Calculated properties

Y₂Co₅P₂ (space group #123), +1.5% biaxial strain in the (001) plane; PBEsol+DMFT; largest long-lived d-shell local moment in the paramagnetic state: 0.527 μB; maximum instantaneous local moment of a d shell: 1.481 μB; QP mass enhancement: 1.632